When a neutral Pb vacancy (next to 1 S, 2 Se and 2 Te) in Pb6S4SeTe in Cm (36-atom cell) is calculated with r²SCAN+rVV10, the mean outward shift of the defect site's first shell of neighbours is -0.232 Å and the largest shift of a host atom is 0.828 Å. We ran hybrid DFT (HSE06) on neutral Va$_{\mathrm{O}}$ (site 1 of 3) in monoclinic WInO$_4$F in C2/m (42 atoms per supercell) (remark: doubtful: the result may have an error that comes from the set-up or the analysis) and found that its mean outward shift of the defect site's first shell of neighbours is -0.248 Å. We ran DFT (r2SCAN) on a neutral Zr-on-Pd antisite (site 2 of 3) in Zr3Pd5 in P4/mmm (32-atom cell) and found that its mean outward shift of the defect site's first shell of neighbours is 0.072 Å and its largest shift of a host atom is 0.263 Å. We ran DFT (r2SCAN) on neutral Va$_{\mathrm{Pt}}$ (next to 8 Pt and 4 Y) in tetragonal Pt$_6$CrY in P4/mmm (32 atoms per supercell) and found that its mean outward shift of the defect site's first shell of neighbours is -0.026 Å and its largest shift of a host atom is 0.119 Å. We ran DFT (r2SCAN) on a neutral Sr vacancy in Sr2CaPd3Sb4 in P-4m2 (30-atom cell) and found that its mean outward shift of the defect site's first shell of neighbours is 0.072 Å and its largest shift of a host atom is 0.850 Å. We ran DFT (r2SCAN) on a neutral K vacancy in KTlTeSe4 in Cm (28-atom cell) and found that its mean outward shift of the defect site's first shell of neighbours is -0.038 Å and its largest shift of a host atom is 0.555 Å. We ran DFT (r2SCAN) on neutral Si$_{\mathrm{Ge}}$ (site 5 of 5) in trigonal Si$_8$Ge$_5$Sn$_3$ in P3m1 (64 atoms per supercell) and found that its mean outward shift of the defect site's first shell of neighbours is -0.037 Å and its largest shift of a host atom is 0.044 Å. We ran DFT (r2SCAN) on neutral Va$_{\mathrm{Y}}$ in monoclinic NiMnY$_2$O$_6$ in C2/m (40 atoms per supercell) and found that its mean outward shift of the defect site's first shell of neighbours is 0.279 Å and its largest shift of a host atom is 0.318 Å. When the V_Te× defect (site 1 of 4) in Ge6SSeTe4 in P1, triclinic (24-atom supercell) is calculated with DFT (r2SCAN), the mean outward shift of the defect site's first shell of neighbours is -0.235 Å and the largest shift of a host atom is 1.218 Å. When neutral Cu$_{\mathrm{Ru}}$ in monoclinic Cu$_2$RuO$_5$ in C2/m (32 atoms per supercell) is calculated with DFT (r2SCAN), the mean outward shift of the defect site's first shell of neighbours is 0.041 Å and the largest shift of a host atom is 0.560 Å. We ran DFT (r2SCAN) on neutral Va$_{\mathrm{Sn}}$ in orthorhombic SnZnKCs in Ama2 (32 atoms per supercell) and found that its mean outward shift of the defect site's first shell of neighbours is -0.326 Å and its largest shift of a host atom is 0.666 Å. We ran DFT (r2SCAN) on a neutral Ca vacancy (5-fold site) in Ca3NbN3 in Cmcm (28-atom cell) and found that its mean outward shift of the defect site's first shell of neighbours is 0.148 Å and its largest shift of a host atom is 0.227 Å. We ran DFT (r2SCAN) on neutral Va$_{\mathrm{S}}$ (site 4 of 7) in monoclinic Zn$_2$Cd$_5$S$_7$ in Cm (28 atoms per supercell) and found that its mean outward shift of the defect site's first shell of neighbours is -0.333 Å and its largest shift of a host atom is 0.627 Å. When a neutral P vacancy in BSiPN4 in R3 (49-atom cell) is calculated with DFT (r2SCAN), the mean outward shift of the defect site's first shell of neighbours is -0.502 Å and the largest shift of a host atom is 1.753 Å. We ran DFT (r2SCAN) on neutral Ta$_{\mathrm{Mo}}$ (site 2 of 4) in tetragonal Mo$_3$Ta in P4/mmm (32 atoms per supercell) and found that its mean outward shift of the defect site's first shell of neighbours is 0.018 Å and its largest shift of a host atom is 0.019 Å. We ran DFT (r2SCAN) on neutral Va$_{\mathrm{Y}}$ in orthorhombic CuYSrS$_3$ in Cmcm (36 atoms per supercell) and found that its mean outward shift of the defect site's first shell of neighbours is 0.072 Å and its largest shift of a host atom is 0.235 Å. We ran r²SCAN+D3(BJ) on neutral Va$_{\mathrm{Se}}$ (site 2 of 5) in trigonal Pt$_2$TiSSe$_5$ in P3m1 (36 atoms per supercell) and found that its mean outward shift of the defect site's first shell of neighbours is 0.049 Å and its largest shift of a host atom is 0.085 Å. We ran DFT (r2SCAN) on neutral Hf$_{\mathrm{Mo}}$ in tetragonal Pd$_3$MoHf$_4$ in P4/mmm (32 atoms per supercell) and found that its mean outward shift of the defect site's first shell of neighbours is 0.089 Å and its largest shift of a host atom is 0.198 Å. We ran DFT (r2SCAN) on neutral Va$_{\mathrm{Ca}}$ (next to 4 Ba, 6 Ca and 2 Sr) in triclinic Ca$_8$Sr$_3$Ba$_3$ in P$\bar{1}$ (28 atoms per supercell) and found that its mean outward shift of the defect site's first shell of neighbours is -0.015 Å and its largest shift of a host atom is 0.210 Å. When a neutral Hf vacancy in Be2Hf in P6/mmm (36-atom cell) is calculated with DFT (r2SCAN), the mean outward shift of the defect site's first shell of neighbours is 0.024 Å and the largest shift of a host atom is 0.115 Å. When neutral Va$_{\mathrm{Ni}}$ (site 5 of 8) in orthorhombic Ni$_{12}$Pd$_2$PtFe in Pmm2 (32 atoms per supercell) is calculated with DFT (r2SCAN), the mean outward shift of the defect site's first shell of neighbours is -0.019 Å and the largest shift of a host atom is 0.076 Å. When neutral Va$_{\mathrm{As}}$ in monoclinic Rh$_2$AsBi in P2$_1$/c (32 atoms per supercell) is calculated with DFT (r2SCAN), the mean outward shift of the defect site's first shell of neighbours is 0.041 Å and the largest shift of a host atom is 0.163 Å. We ran DFT (r2SCAN) on neutral Va$_{\mathrm{Mg}}$ in half-Heusler SnPtMg (24 atoms per supercell) and found that its mean outward shift of the defect site's first shell of neighbours is 0.043 Å and its largest shift of a host atom is 0.048 Å. We ran DFT (r2SCAN) on neutral Va$_{\mathrm{Al}}$ (next to 6 Al and 6 Nb) in trigonal Al$_2$WNb$_3$C$_2$ in P3m1 (32 atoms per supercell) and found that its mean outward shift of the defect site's first shell of neighbours is -0.014 Å and its largest shift of a host atom is 0.076 Å.